First-principles data

PET-MAD-S 1.6 (machine-learned potential) predicts that CsGeBrI2 in P4/mmm has a bulk modulus of 21 GPa.
PBE predicts that CsPbCl2Br perovskite in P4/mmm (-1.2% biaxial strain in the (100) plane) has a volume of 38.9 Å³ per atom.